Calculated properties

SnGeSiO6 [P312] by PBEsol -> formation energy from the elements -2.07 eV/atom
AlCa5Mg4 [P4/mmm] by PBEsol -> formation energy from the elements -0.11 eV/atom